According to transition-state theory on RPBE//r²SCAN+rVV10, the reaction H(g) + Cl* → HCl(g) (abstraction by a radical) at a surface Si atom on chlorine-covered silicon (001)-2×1 surface with its in-plane lattice parameter changed by +3.0% (cell cross-section 2.51 nm² parallel to the surface) (remark: r2SCAN+rVV10 missed its lab check on barriers) has a log10 of the reaction rate per free site in s⁻¹ from the gas at 1 Torr and 400 °C of 4.1, a log10 of the reaction rate per free site in s⁻¹ from the gas at 1 Torr and 600 °C of 4.5, a log10 of the reaction rate per free site in s⁻¹ from the gas at 1 Torr and 800 °C of 4.8 and a log10 of the reaction rate per free site in s⁻¹ from the gas at 1 Torr and 1000 °C of 5.1.

According to transition-state theory on r²SCAN+rVV10, the etch step (*Ge)2(*GeH)SiH + H2O(g) → (*Ge)(*GeH)SiH(OH) + *GeH (H2O breaking the Si-Ge back bond) on Si0.5Ge0.5(100)-(2×1), with one H on each dimer atom (at the Si that starts bonded to H at 1.49, Ge at 2.38, Ge at 2.39 and Ge at 2.45 Å, whose 2.39 Å bond breaks, 1.22 nm² cell) (remark: this method missed its lab check on barriers; one random arrangement of the alloy) has a log10 of the reaction rate per free site in s⁻¹ from the gas phase at 1 Torr and 25 °C of -16.9, a log10 of the reaction rate per free site in s⁻¹ from the gas phase at 1 Torr and 250 °C of -8.8, a log10 of the reaction rate per free site in s⁻¹ from the gas phase at 1 Torr and 600 °C of -4.3, a log10(k/s⁻¹) for barrier crossing from the adsorbed state at 25 °C of -11.9 and a log10(k/s⁻¹) for barrier crossing from the adsorbed state at 250 °C of -2.4.

At the transition-state theory on HSE06-D3(BJ)//r²SCAN+rVV10 with a ωB97M-V cluster correction level, the etch step (*O)Si(CH3)3 + H2O(g) → *OH + Si(CH3)3(OH)(g) (H2O breaking the last Si-O back bond) on α-cristobalite SiO2 cut along the (101) plane and hydroxylated to 4.9 Q³ Si–OH groups per nm² (computational cell spanning 1.63 nm² in the surface plane) (remark: r2SCAN+rVV10 missed its lab check on barriers) shows a log10 of the reaction rate per free site in s⁻¹ from the gas phase at 1 Torr and 25 °C of -19.1, a log10 of the reaction rate per free site in s⁻¹ from the gas phase at 1 Torr and 250 °C of -10.5, a log10 of the reaction rate per free site in s⁻¹ from the gas phase at 1 Torr and 600 °C of -5.8, a log10(k/s⁻¹) for barrier crossing from the adsorbed state at 25 °C of -16.9, a log10(k/s⁻¹) for barrier crossing from the adsorbed state at 250 °C of -4.4 and a log10(k/s⁻¹) for barrier crossing from the adsorbed state at 600 °C of 2.2.

According to transition-state theory on rev-vdW-DF2//r²SCAN+rVV10, the ligand transfer F* + SiCl2(CH3)2 → Cl* + SiFCl(CH3)2, which hands Cl to a top Zr atom (originally bonded to 6 F) on β-ZrF4(100) slab (simulation cell with a 1.54 nm² cross-section parallel to the surface) (remark: r2SCAN+rVV10 missed its lab check on barriers) has a log10 of the reaction rate per free site (s⁻¹) from the gas at 1 Torr and 150 °C of -4.7, a log10 of the reaction rate per free site (s⁻¹) from the gas at 1 Torr and 250 °C of -3.8, a log10 of the reaction rate per free site (s⁻¹) from the gas at 1 Torr and 350 °C of -3.2, a log10(k/s⁻¹) from the adsorbed state at 150 °C of 0.5, a log10(k/s⁻¹) from the adsorbed state at 250 °C of 2.7 and a log10(k/s⁻¹) from the adsorbed state at 350 °C of 4.2.

According to transition-state theory on r²SCAN+rVV10, the reaction N-W(NtBu)2(NMe2)* + NH3 → N-W(NtBu)2(NH2)* + HNMe2 (co-reactant's ligand exchange; following N-H* + W(NtBu)2(NMe2)2 → N-W(NtBu)2(NMe2)* + HNMe2; the grafted W is bonded to one NH of the surface) on β-Si3N4(0001) terminated with 6.0 NH2 and 6.0 NH groups per nm² (cell cross-section 1.50 nm² parallel to the surface) (remark: this method missed its lab check on barriers) has a log10 of the reaction rate per free site in s⁻¹ from the gas at 1 Torr and 100 °C of -8.0, a log10 of the reaction rate per free site in s⁻¹ from the gas at 1 Torr and 200 °C of -6.1, a log10 of the reaction rate per free site in s⁻¹ from the gas at 1 Torr and 300 °C of -4.8, a log10 of the reaction rate per free site in s⁻¹ from the gas at 1 Torr and 400 °C of -3.9, a log10(k/s⁻¹) from the adsorbed state at 100 °C of -0.1 and a log10(k/s⁻¹) from the adsorbed state at 200 °C of 2.6.

According to transition-state theory on RPBE//r²SCAN+rVV10, the reaction AsH3(g) → AsH2* + H* (dissociative adsorption) at the two atoms of one dimer (bare Ge and bare Ge) on clean Ge(001)-(2×1) surface, εxx = εyy = −1.5% (cell cross-section 2.48 nm² parallel to the surface) (remark: r2SCAN+rVV10 missed its lab check on barriers) has a log10 of the reaction rate per free site in s⁻¹ from the gas at 1 Torr and 300 °C of -2.9, a log10 of the reaction rate per free site in s⁻¹ from the gas at 1 Torr and 400 °C of -2.1 and a log10 of the reaction rate per free site in s⁻¹ from the gas at 1 Torr and 500 °C of -1.5.

At the transition-state theory on r²SCAN+rVV10 level, the reaction PH3(g) → PH2* + H* (dissociative adsorption) at the two atoms of one dimer (bare Si and bare Si) on clean Si(001)-(2×1) with one P substituted at the closest like top-layer site that is not bonded to the reaction site (cell cross-section 2.36 nm² parallel to the surface) (remark: this method missed its lab check on barriers) shows a log10 of the reaction rate per free site in s⁻¹ from the gas at 1 Torr and 1000 °C of 4.5.